Simulation summary

GGA-PBEsol run on Ag1 Pd1 S4 V2 in P-3m1 finished: minimum optical phonon frequency ω_min at the Γ point (imaginary modes negative) = 41.35 cm⁻¹
PET-OMat-S (machine-learned potential) run on Na2 Rh1 in Fm-3m (remark: without LO-TO splitting) finished: highest phonon wavenumber at q = 0 (without LO–TO splitting) = 161 cm⁻¹
PET-OMat-S (machine-learned potential) run on As1 Ca4 P2 Rb1 in P4/mmm (remark: doubtful: the cell is unstable against strain in DFT) finished: single-crystal elastic constant C11 = 57.67 GPa, single-crystal elastic constant C12 = 9.16 GPa, single-crystal elastic constant C13 = 3.34 GPa, single-crystal elastic constant C33 = 24.22 GPa, single-crystal elastic constant C44 = -5.10 GPa
SCAN run on sulvanite-type Cu3VTe4 in P-43m finished: heat of formation = -0.28 eV per atom
SevenNet-l3i5 (machine-learned potential) run on Ga2Al3P3N2 in R3m finished: minimum optical phonon frequency ω_min at the Γ point (imaginary modes negative) = 65.54 cm⁻¹
GGA-PBEsol run on Cs1 H1 O1 in Cmc2_1 (remark: doubtful: two programs disagree under PBEsol; without LO-TO splitting) finished: highest phonon wavenumber at q = 0 (without LO–TO splitting) = 3314 cm⁻¹
GGA-PBEsol run on Ti2CGe MAX phase, (10-10) in-plane biaxial strain of +1.5% finished: near-Fermi-level density of states (DOS, window half-width ≈ 0.2 eV) = 0.408 states/eV per atom, strain-induced change in total energy = 6.213 meV per atom, average in-plane stress (tensile positive) = 4.988 GPa
GGA-PBEsol run on Ag8 B3 C1 in Pm-3m (remark: doubtful: the cell and its end members may not have kept one structure) finished: alloy formation enthalpy from the Fm-3m parent compounds Ag2B and Ag2C = -4.750 meV per atom
SevenNet-0+D3(BJ) (machine-learned potential) run on Rb2 S4 Sn1 Sr1 in I-42m finished: heat of formation = -1.33 eV per atom
r2SCAN+rVV10 run on Ag1 Au3 Zn2 in P4/mmm, in the unit cell of Au3AgCu2 finished: calculated band gap = 0.00 eV
HSE run on Ge4 Pb5 Si3 in P3m1 finished: near-Fermi-level density of states (DOS, window half-width ≈ 0.4 eV) = 0.225 states/eV per atom
r²SCAN run on Ga3B4P7 in R3m finished: V/N = 15.2 Å³ per atom